Simulation summary

- Sr2PdSe [I41/amd, No. 141]: r²SCAN magnetic moment 0.00 μB per atom
- CoNiSi2 [Pmn21, No. 31]: r²SCAN (remark: the magnetic order is undecided) magnetic moment 0.04 μB per atom